Computed values

r2SCAN predicts that zinc on the Al sublattice at the Σ3 (111)[1-10] symmetric tilt grain boundary in RuAl with the CsCl structure (3.24 solutes per nm² of boundary) has a minimum Zn-Ru distance of 2.63 angstrom, a minimum Zn-Al distance of 3.10 angstrom, a Bader-analysis charge state of the zinc solute (negative = electrons gained) of 0.36 e and an expansion normal to the boundary relative to the clean boundary of 0.00 angstrom.